Calculated properties

TASK predicts that nitrogen vacancy (V_N) in the vicinity of the Si3N4/Si(001) interface (layer: amorphous Si3N4, distance from interface 1: 2.4 Å, bonded atoms: 3 Si) (remark: one site in one model; shallow levels aren't counted; includes a wider rearrangement of the stack) has a ground-state charge state in the p-type limit (E_F at the Si VBM) of 1 e and a stable charge state at the Si CBM of -1 e.
HSE gives interstitial H near the interface of SiO2 on Si(001) under 1.5% biaxial tension (within amorphous SiO2, 5.5 Å off interface 1, attached to 1 O in charge state q = +1, to 1 Si in charge state q = -1) (remark: one site in one model; shallow levels aren't counted) a ground-state charge state in the p-type limit (E_F at the Si VBM) of 1 e and a stable charge state at the Si CBM of -1 e.
HISS predicts that an O vacancy near the interface of Al2O3 on Si(001) (2.8 Å into the amorphous Al2O3 from interface 1, the upper (001) face of Si against Al2O3, at a site bonded to 3 Al) (remark: one site in one model; shallow levels aren't counted; a nearby site is lower; a lower state of another sort isn't counted; a lower structure may be missing) has a ground-state charge state in the p-type limit (E_F at the Si VBM) of 2 e and a stable charge state at the Si CBM of 0.00 e.
TASK gives interstitial H near the interface of Hf0.5Zr0.5O2/SiO2 on Si(001) (2.8 Å into the amorphous SiO2 from interface 3, the second interface of SiO2 with Hf0.5Zr0.5O2, bonded to 1 O at charge +1, bonded to 1 Si at charge -1) (remark: one site in one model; shallow levels aren't counted; includes a wider rearrangement of the stack) a ground-state charge state in the p-type limit (E_F at the Si VBM) of 1 e and a stable charge state at the Si CBM of -1 e.
HSE predicts that H_i in the interfacial region of HfO2 on Si(001) (0.9 Å into the Si from interface 1, the upper (001) face of Si against HfO2, bonded to 1 O at charge +1, bonded to 1 Si at charge -1) (remark: one site in one model; shallow levels aren't counted; its depth differs with its charge) has a ground-state charge state in the p-type limit (E_F at the Si VBM) of 1 e and a stable charge state at the Si CBM of -1 e.
HISS gives near-interface Si dangling bond (back bonds: 2 Si, 1 O) in a HfO2/SiO2/Si(001) stack (in the silicon, 0.6 Å away from interface 1 with SiO2, top (001) face) (remark: one site in one model; shallow levels aren't counted) a ground-state charge state in the p-type limit (E_F at the Si VBM) of 1 e and a stable charge state at the Si CBM of 0.00 e.
r²SCAN gives interstitial H near the interface of Si4O5N2 on Si(001) (5.5 Å into the Si from interface 1, bonded to 2 Si at charge +1, bonded to 1 Si at charge -1) (remark: one site in one model; shallow levels aren't counted; its depth differs with its charge) a ground-state charge state in the p-type limit (E_F at the Si VBM) of 1 e and a stable charge state at the Si CBM of -1 e.
HISS predicts that near-interface Si dangling bond (back bonds: 2 Si, 1 O) in a ZrO2/SiO2/Si(001) stack (distance from interface 4 0.5 Å, within Si, underside (001) face adjoining SiO2) (remark: one site in one model; shallow levels aren't counted) has a ground-state charge state in the p-type limit (E_F at the Si VBM) of 1 e and a stable charge state at the Si CBM of 0.00 e.